DFT results

| Compound | Case | Method | Remark | Lowest single-hop barrier (charge -1, H moves among the metals) [eV] |
|---|---|---|---|---|
| hydrogen interstitial defect in a-Ga-Zn-O, Ga/Zn = 2/1 | mean over sites | HSE06 hybrid DFT | a learned potential made the glass; not checked against measurements; in r2SCAN it would probably ionise first at some sites | 0.85 |